Calculated properties

GaIn2O6Sc (No. 146), neutral gallium self-interstitial, cell size N_atoms = 40; PBEsol; maximum change in position of a host atom 0.472 Å
A15 GeNb3 (No. 223), neutral hydrogen at an interstitial site, cell size N_atoms = 32; PBEsol; maximum change in position of a host atom 0.075 Å
ordered Hf0.75Zr0.25O2 (No. 121), neutral vacancy on the oxygen sublattice (next to 1 Hf and 1 Zr), cell size N_atoms = 24; r²SCAN; maximum change in position of a host atom 0.237 Å
CsSi (No. 63), neutral nitrogen at an interstitial site, cell size N_atoms = 36; PBEsol; maximum change in position of a host atom 0.301 Å
epsilon-NTi2, neutral oxygen at an interstitial site, cell size N_atoms = 24; PBEsol; maximum change in position of a host atom 0.072 Å
Mg4NaSc (No. 216), neutral carbon at an interstitial site, cell size N_atoms = 24; PBEsol; maximum change in position of a host atom 0.609 Å
YPb2TaO6 (Amm2), neutral Pb interstitial, 30-atom cell; PBE; maximum change in position of a host atom 0.937 Å
MoN2V (No. 164), neutral nitrogen self-interstitial, cell size N_atoms = 36; r²SCAN; maximum change in position of a host atom 0.623 Å
marcasite FeS2 (No. 58), neutral hydrogen at an interstitial site, cell size N_atoms = 48; r²SCAN; maximum change in position of a host atom 0.088 Å
Ba3P4 (Cc), neutral Ba interstitial, 28-atom cell; r²SCAN; maximum change in position of a host atom 1.947 Å
baddeleyite-type HfO2, neutral oxygen self-interstitial, cell size N_atoms = 24; r²SCAN; maximum change in position of a host atom 0.679 Å
Sc4HfZrO10 (Pm), neutral Hf interstitial, 32-atom cell; PBEsol; maximum change in position of a host atom 0.831 Å
O2Ti-II, neutral lithium at an interstitial site, cell size N_atoms = 24; PBEsol; maximum change in position of a host atom 0.179 Å
ZrSiC2 (R3m), neutral C vacancy (next to 1 Si), under +3.6% of biaxial strain in the (0001) plane (on the ordered crystal's own axes), 28-atom cell; PBEsol; maximum change in position of a host atom 0.455 Å
GeSi11 (No. 25), neutral hydrogen at an interstitial site, cell size N_atoms = 24; PBE; maximum change in position of a host atom 0.500 Å
AlMo6Pt (No. 200), neutral carbon at an interstitial site, cell size N_atoms = 32; PBEsol; maximum change in position of a host atom 0.387 Å
wurtzite GaN (P63mc), neutral Li interstitial, under +2% of biaxial strain in the (0001) plane, 36-atom cell; PBEsol; maximum change in position of a host atom 0.114 Å
calcite-type GaBO3 (R-3c), neutral H interstitial, 40-atom cell; PBEsol; maximum change in position of a host atom 0.174 Å
ordered Hf0.6Zr0.4Se2 (No. 164), neutral hydrogen at an interstitial site, cell size N_atoms = 45; PBE+D3(BJ); maximum change in position of a host atom 0.147 Å
ordered In0.5Al0.5N (No. 122), neutral indium self-interstitial, cell size N_atoms = 32; PBEsol; maximum change in position of a host atom 1.205 Å
CuAu-type CuInSe2, neutral copper self-interstitial, cell size N_atoms = 32; r²SCAN; maximum change in position of a host atom 0.199 Å
AlCuTi2 (No. 123), neutral hydrogen at an interstitial site, cell size N_atoms = 32; PBEsol; maximum change in position of a host atom 0.069 Å
Ba2O4Ti (No. 139), neutral barium self-interstitial, cell size N_atoms = 35; PBEsol; maximum change in position of a host atom 0.535 Å
AlIr (No. 166), neutral hydrogen at an interstitial site, cell size N_atoms = 32; r²SCAN; maximum change in position of a host atom 0.060 Å